DFT results

Q: What does AM05 give for FeCo4Ni (P3m1)?
A: The electronic density of states near the Fermi level (within about 0.2 eV) is 1.093 states/eV per atom, the spin polarization around the Fermi energy is -66.50 % and the highest spin magnetic moment among all atomic sites is 2.404 μ_B.